Simulation summary

We ran DFT-PBEsol on In2O3 (Pbcn) (+2.4% shear strain between [001] and [010]) and found that its ΔE vs. the undeformed cell is 1.323 meV per atom and its τ_shear is 1.416 GPa.

We ran DFT-HSE06 on chalcopyrite AgGaS2 (+1.6% biaxial strain in the (110) plane, other dimensions held) (remark: doubtful: two programs disagree under PBEsol) and found that its ΔE vs. the undeformed cell is 4.595 meV per atom.

When 6H-ZnS (-2% biaxial strain in the (10-10) plane) is calculated with PET-OMat-S (machine-learned potential), the ΔE vs. the undeformed cell is 6.682 meV per atom and the average in-plane normal stress (+ tensile, − compressive) is -2.667 GPa.

We ran DFT-PBEsol on In2Ga5PSb6 (R3m) (+3.6% uniaxial strain along [0001], other dimensions held) and found that its ΔE vs. the undeformed cell is 10.97 meV per atom and its uniaxial tensile stress (negative in compression) is 3.371 GPa.

When CdHgS2 (Pna21) (-0.75% biaxial strain in the (001) plane) is calculated with PET-OMat-S (machine-learned potential), the ΔE vs. the undeformed cell is 0.809 meV per atom and the average in-plane normal stress (+ tensile, − compressive) is -0.651 GPa.

We ran DFT-PBEsol on Pt6AgAu (P4/mmm) (-3% biaxial strain in the (001) plane) (remark: doubtful) and found that its ΔE vs. the undeformed cell is 23.36 meV per atom.

We ran PET-OMat-S (machine-learned potential) on MnFeRhGe (F-43m) (-1.6% biaxial strain in the (111) plane) and found that its ΔE vs. the undeformed cell is 7.261 meV per atom and its average in-plane normal stress (+ tensile, − compressive) is -5.886 GPa.

When Pb3SnS2Se2 (Pmm2) (+0.5% uniaxial strain along [100]) is calculated with SOGGA, the ΔE vs. the undeformed cell is 0.110 meV per atom and the uniaxial tensile stress (negative in compression) is 0.288 GPa.

When TiTa2Mo5 (I4/mmm) (+0.8% uniaxial strain along [110]) is calculated with EAM (force field), the ΔE vs. the undeformed cell is 0.837 meV per atom and the uniaxial tensile stress (negative in compression) is 2.065 GPa.

When Nb (-1% uniaxial strain along [001]) is calculated with GFN1-xTB (tight binding), the ΔE vs. the undeformed cell is 0.332 meV per atom and the uniaxial tensile stress (negative in compression) is -0.805 GPa.

We ran PET-MAD-S 1.6 (machine-learned potential) on CoPt3Al12 (P4/mmm) (-1.5% biaxial strain in the (001) plane) and found that its ΔE vs. the undeformed cell is 5.038 meV per atom and its average in-plane normal stress (+ tensile, − compressive) is -3.896 GPa.

We ran rev-vdW-DF2 on alpha-As2Te3 (C2/m) (-1.6% biaxial strain in the (100) plane) and found that its ΔE vs. the undeformed cell is 3.837 meV per atom and its average in-plane normal stress (+ tensile, − compressive) is -1.347 GPa.

When Ga7AlAs2Sb6 (Pm) (+1.6% biaxial strain in the (001) plane) is calculated with DFT-PBEsol, the ΔE vs. the undeformed cell is 3.212 meV per atom and the average in-plane normal stress (+ tensile, − compressive) is 1.242 GPa.

When LiMgIr4Sn4 (Pmm2) (-1.5% biaxial strain in the (001) plane) is calculated with DFT-PBEsol (remark: doubtful), the ΔE vs. the undeformed cell is 4.247 meV per atom.

We ran SevenNet-l3i5 (machine-learned potential) on Sc5Ag4In (P4/mmm) (+1.5% biaxial strain in the (001) plane) and found that its ΔE vs. the undeformed cell is 1.176 meV per atom and its average in-plane normal stress (+ tensile, − compressive) is 0.639 GPa.

When ZrIr2Co (P4/mmm) (-3.6% biaxial strain in the (100) plane, other dimensions held) is calculated with PET-OMat-S (machine-learned potential), the ΔE vs. the undeformed cell is 70.77 meV per atom and the average in-plane normal stress (+ tensile, − compressive) is -23.25 GPa.

When BaCaMnO4 (I4mm) (+1.5% uniaxial strain along [001]) is calculated with MACE-MPA-0 (machine-learned potential), the ΔE vs. the undeformed cell is 0.709 meV per atom and the uniaxial tensile stress (negative in compression) is 1.026 GPa.

When Mg2AlBiO6 (R3) (-0.8% biaxial strain in the (0001) plane) is calculated with DFT-PBEsol, the ΔE vs. the undeformed cell is 1.636 meV per atom and the average in-plane normal stress (+ tensile, − compressive) is -2.812 GPa.

We ran DFT (LDA) on hexagonal La2O2S (P-3m1) (+1.5% biaxial strain in the (0001) plane) and found that its ΔE vs. the undeformed cell is 5.301 meV per atom and its average in-plane normal stress (+ tensile, − compressive) is 2.908 GPa.

We ran DFT-r2SCAN on HfSiO4 (F-43m) (+2.4% uniaxial strain along [110], other dimensions held) and found that its ΔE vs. the undeformed cell is 6.153 meV per atom and its uniaxial tensile stress (negative in compression) is 3.564 GPa.

When RhAuCu4 (Pmmm) (+3% biaxial strain in the (001) plane, other dimensions held) is calculated with DFT-r2SCAN (remark: doubtful), the ΔE vs. the undeformed cell is 23.11 meV per atom.

When K2CdTiO4 (I-4) (+3.38% shear strain between [001] and [110]) is calculated with r2SCAN+D3(BJ)-ATM, the ΔE vs. the undeformed cell is 1.271 meV per atom and the τ_shear is 0.706 GPa.

When baddeleyite-type HfO2 (-0.75% biaxial strain in the (001) plane) is calculated with DFT-PBEsol, the ΔE vs. the undeformed cell is 1.893 meV per atom and the average in-plane normal stress (+ tensile, − compressive) is -3.356 GPa.

We ran MACE-MPA-0 (machine-learned potential) on FeGe2 (I4/mcm) (+3% shear strain between [110] and [001]) and found that its ΔE vs. the undeformed cell is 1.494 meV per atom and its τ_shear is 1.086 GPa.